Simulation summary

When an O atom (bonded to H and C, and to Hf of the surface; donating an H bond to O) of intact adsorbed tBuOH on hydroxylated monoclinic HfO2(-111), with 2.3 terminal OH and 2.3 bridging OH per nm² (coverage 0.76 per nm²) is calculated with r²SCAN ΔSCF on r²SCAN+rVV10 geometries (remark: not checked against measurements), the core-level O 1s binding-energy shift (relative to O bonded to H and C in gaseous tBuOH) is -0.81 eV, the initial-state part of the O 1s shift (relative to O bonded to H and C in gaseous tBuOH) is 1.00 eV and the final-state (screening) part of the O 1s shift (relative to O bonded to H and C in gaseous tBuOH) is -1.81 eV.

We ran HSE06 ΔSCF on r²SCAN geometries on an interstitial F atom paired with Si-site Ti in 4H-silicon carbide (4H polytype, charge -1, on the Si site with 4 C at 1.89 to 1.90 Å, atom: C with 3 Si at 1.83 to 1.89 Å, 1 Ti at 2.06 Å and 1 F at 2.33 Å, 2.1 Å from the defect) (remark: such values missed their lab check) and found that its C 1s core-level shift relative to the same site in the perfect crystal is -0.96 eV and its C 1s XPS chemical shift vs. the mean of all carbon sites in the defect-free crystal is -0.99 eV.

When a W atom (in F4W; bonded to 4 F, and to Ta of the surface) of reacted WF6 (split into F4W (on Ta) and 2 × F (on Ta)) on clean Ta(110) surface (coverage 0.81 per nm²) is calculated with PBEsol ΔSCF on r²SCAN+rVV10 geometries (remark: its lab check passed, but had no case like this; its calibration, in a metal, may not carry over; other products may be lower; less sure for a transition metal in a compound), the W 4f7/2 BE (vs. EF, one-point calibration to experiment) is 32.33 eV.

When the Σ9 (221) symmetric tilt grain boundary about the [1-10] axis in CsCl-type NiAl with Ru in place of Ni (1.35 solute atoms per nm²) is calculated with r²SCAN (remark: a lower structure may exist; the solute's site lies off the boundary plane), the minimum Ru–Al separation is 2.47 Å, the minimum Ru–Ni separation is 2.71 Å, the Bader charge on the ruthenium solute is -3.23 e and the Δδn (normal expansion, relative to clean GB) is 0.00 Å.

We ran transition-state theory on r²SCAN+rVV10 on a single Ti adatom on Al(111) under 1.5% of biaxial compression (remark: not checked against measurements) and found that its hopping rate per path in the easiest direction at 25 °C is 1.5e+10 s⁻¹ and its hopping rate per path in the easiest direction at 100 °C is 4.2e+10 s⁻¹.

When the surface reaction N2H4(ads) → 2 NH2(ads) on Ir(111) with 1.9 preadsorbed Cp ligands per nm² (1.61 nm² cell) is calculated with r²SCAN+rVV10//rev-vdW-DF2 (remark: the same calculation in rev-vdW-DF2 missed its lab check on clean surfaces' barriers; the layer has a lower arrangement that the search missed; the clean surface's cell may differ in width), the difference in gas-referenced transition-state energy between the covered and clean surfaces (covered − clean) is 0.49 eV.

We ran r²SCAN+rVV10 on r²SCAN geometries on a single interstitial Ru atom in a-MgAl2O4 (charge +3, Fermi level at mid-gap, mean over cells' lowest sites) (remark: not checked against measurements; a learned potential made the glass) and found that its E_sol (ref. bulk Ru) is 4.94 eV and its solution energy (atomic Ru reference) is -1.73 eV.

We ran RPBE//rev-vdW-DF2 on Ru(CH2CHCHCH2)(CO)3 adsorbed on the Ru(0001) surface precovered with 10.1 × 10^14 O atoms/cm² (1.59 nm² cell) (remark: the same calculation in rev-vdW-DF2 missed its lab check on clean surfaces; a ligand is bound by another atom than usual) and found that its adsorption energy E_ads (negative = bound) is 1.38 eV and its ΔΔE_ads vs. clean surface (positive = weaker binding) is 2.99 eV.